DFT results

Q: What does PBEsol give for Bi<sub>2</sub>AuY [P4/nmm, #129] (remark: without LO-TO splitting)?
A: The maximum zone-center phonon frequency (no LO-TO splitting) is 136 cm⁻¹.

Task: estimate the MACE-MPA-0 (machine-learned potential) result for AgPd<sub>4</sub>O<sub>8</sub> [C2/m, #12] (remark: without LO-TO splitting).
Answer: maximum zone-center phonon frequency (no LO-TO splitting) 505 cm⁻¹